First-principles data

[DD-r2SCAN] sapphire (Al2O3), germanium-for-aluminum substitution, net spin 0 μB at charge +1 and 1 μB at charge 0 (remark: one charge is never the lowest (negative U); such values missed their lab check): relaxation energy in charge state +1, from the equilibrium geometry of charge state 0 = 2.26 eV, SHR in charge state +1, from the geometry of charge state 0 = 31, ħω_eff, charge state q = +1, along the +1/0 configuration coordinate = 69 meV, relaxation energy in charge state 0, from the equilibrium geometry of charge state +1 = 2.24 eV, SHR in charge state 0, from the geometry of charge state +1 = 32, ħω_eff, charge state q = 0, along the +1/0 configuration coordinate = 64 meV